MgTaPt$_{2}$ (space group P4/mmm); MACE-MPA-0 (machine-learned potential); K$_{0}$: 152 GPa
Cr10SnGe (space group Cmmm), 1 + 1 superlattice; PET-OMat-S (machine-learned potential); formation enthalpy: 0.11 eV per atom
CdZn2SeTe2 (space group C222); PET-OMat-S (machine-learned potential); K$_{0}$: 47 GPa
Sc2IrNi (space group Fm-3m); RPA@PBEsol (remark: doubtful: it includes the strain energy of another functional's geometry); formation enthalpy: -0.82 eV per atom
MnPtS$_{4}$ (space group C2/m); r2SCAN+rVV10 (remark: doubtful: the gap is so narrow that the bands may be crossed or inverted); calculated bandgap: 0.08 eV
Mn6CoNi (space group P-6m2), 1 + 1 superlattice; MACE-MPA-0 (machine-learned potential); K$_{0}$: 182 GPa
Mo$_{6}$RhGa (space group Pm$\bar{3}$); AM05; D(E) averaged from about 0.4 eV below to about 0.4 eV above E$_{F}$: 0.915 states/eV per atom
beta-CuCNS (space group R3m); r2SCAN; electron band mass: 1.51 mₑ